{"compound": "TiW7", "space_group": "Im-3m, #229", "method": "PBEsol + SOC", "electron phonon coupling lambda": 0.17, "three lowest branches share of lambda [%]": 14, "superconducting temperature [K]": 0.00, "superconducting temperature anisotropic [K]": 0.00, "Sommerfeld coefficient with phonon enhancement [mJ/(K² mol of formula units)]": 7.9, "states of both spins at Fermi level [per eV per atom]": 0.36}
{"compound": "CsF4IO", "space_group": "Pnma, #62", "system": "conduction electrons", "method": "HSE06 + SOC", "remark": "The electrons are so heavy that they may hop rather than move in bands, which the calculation assumes", "Seebeck coefficient at 300 K (doping 1e+18 per cm³) [μV/K]": -711, "Seebeck coefficient at 300 K (doping 1e+19 per cm³) [μV/K]": -512, "Seebeck coefficient at 300 K (doping 1e+20 per cm³) [μV/K]": -314, "Seebeck coefficient at 300 K (doping 1e+21 per cm³) [μV/K]": -120}
{"compound": "AlGaS3", "space_group": "Cc, #9", "method": "DFT (r2SCAN)", "largest Pockels coefficient [pm/V]": 1.62, "largest n3r [pm/V]": 17.9, "largest n3r over the permittivity along the field [pm/V]": 2.26}
{"compound": "LaSi3N5", "space_group": "P212121", "method": "DFT (r2SCAN)", "energy of formation [eV per atom]": -1.48}
{"compound": "ordered Ge0.3125Si0.6875", "space_group": "P1, #1", "method": "r2SCAN + SOC", "remark": "The undoped crystal's own electrons and holes change the coefficient by 10 μV/K or more up to 10¹⁹ per cm³ at 900 K, and the second set's often at heavier doping and lower temperature too. Those values hang on the gap, and on giving electrons and holes the same relaxation time. r2SCAN usually makes a gap too narrow. HSE06 gives these bands a gap of 1.03 eV", "undoped carriers of each sign (600 K) [per cm³]": 6.6e+16, "undoped carriers of each sign (900 K) [per cm³]": 1.4e+18}
{"compound": "BaFSbZn", "space_group": "P4/nmm, #129", "system": "conduction electrons", "method": "r2SCAN + SOC", "remark": "The undoped crystal's own electrons and holes change the coefficient by 10 μV/K or more up to 10²⁰ per cm³ at 300 K, up to 10²⁰ at 600 K and up to 10²⁰ at 900 K, and the second set's often at heavier doping and lower temperature too. Those values, of which some even have their sign reversed, hang on the gap, and on giving electrons and holes the same relaxation time. r2SCAN can close a real gap", "highest power factor over relaxation time (300 K) [×10¹⁰ W/(m K² s)]": 2.4, "highest power factor over relaxation time (600 K) [×10¹⁰ W/(m K² s)]": 1.6, "highest power factor over relaxation time (900 K) [×10¹⁰ W/(m K² s)]": 3.2}
{"compound": "Rh3Ti", "space_group": "Pm-3m, #221", "method": "DFT (r2SCAN)", "highest phonon frequency [cm-1]": 273, "mean phonon frequency [cm-1]": 174, "Debye temperature of the mean phonon frequency [K]": 334, "widest phonon gap [cm-1]": 0, "zero point energy [meV/atom]": 32.4, "isochoric specific heat at 298 K [J/(g K)]": 0.263, "measured": "Debye temperature 526 K (calorimetric)"}
{"compound": "CaGeF6", "space_group": "R-3", "method": "DFT (r2SCAN)", "computed least direct gap [eV]": 7.53}
{"compound": "Sm2(CN2)3", "space_group": "C2/m", "method": "DFT (r2SCAN)", "mean phonon frequency (Sm) [cm-1]": 133, "mean phonon frequency (C) [cm-1]": 865, "mean phonon frequency (N) [cm-1]": 579}
{"compound": "Rb2Co(H2P2O7)2·2H2O", "space_group": "P-1, #2", "method": "r2SCAN+U", "vibrational free energy (50 K) [meV/atom]": 143, "vibrational free energy (100 K) [meV/atom]": 141, "vibrational free energy (200 K) [meV/atom]": 132, "vibrational free energy (298 K) [meV/atom]": 118, "vibrational free energy (600 K) [meV/atom]": 47, "vibrational free energy (1000 K) [meV/atom]": -91}
{"compound": "F6NaP", "space_group": "Fm-3m, #225", "system": "p-type carriers", "method": "HSE06 + SOC", "remark": "The holes are so heavy that they may hop rather than move in bands, which the calculation assumes", "Seebeck coefficient at 600 K (doping 1e+18 per cm³) [μV/K]": 900, "Seebeck coefficient at 600 K (doping 1e+19 per cm³) [μV/K]": 702, "Seebeck coefficient at 600 K (doping 1e+20 per cm³) [μV/K]": 504, "Seebeck coefficient at 600 K (doping 1e+21 per cm³) [μV/K]": 304}
{"compound": "HORb", "space_group": "Cmc2_1, #36", "method": "DFT (r2SCAN)", "remark": "without LO-TO splitting", "top optical phonon [cm⁻¹]": 3603}